CuGe2O5 (P21/m) | DFT-r2SCAN | density 6.19 g cm⁻³ | formation energy ΔE_cp relative to the most competing phases 24 meV/atom | E_coh 4.76 eV per atom
Tl2Cd3Te4 (P-4m2) | DFT-r2SCAN | electronic dielectric permittivity ε_el (r2SCAN meta-GGA) 9.55